First-principles data

compound; space group; system; theory; cell volume per atom [A^3/atom]
TiAl; P4/nmm; -1% uniaxial strain along [100]; MEAM (force field); 16.8
MoTiSe4; P-6m2; -; PBE+D3(BJ); 20.3
YAl4N5; I4/m; -; PET-OMAD-S+D3(BJ) (machine-learned potential); 9.5
CdHgZn2Se4; P3m1; P3m1 order with 30% unlike pairs; PET-OMAD-S (machine-learned potential); 25.3